Calculated properties

DFT (PBEsol) run on Al substituting for Cu at the coincidence interface of Al-terminated θ-CuAl2(001) with Ta-terminated WC-type TaN(0001), one antisite atom per 1.08 nm², matched at 3:15 surface cells, rotated by 15°, TaN strained by 0.1% and -3.7% (remark: the same calculation in r2SCAN missed its lab check; an idealized interface, with no sites tried inside the TaN; the fracture surfaces are metastable; may depend strongly on the coverage; the conductor would break within itself first) finished: Rice–Wang change in the work of separation per antisite atom on the CuAl2 fracture surface (negative if embrittling) = -0.50 eV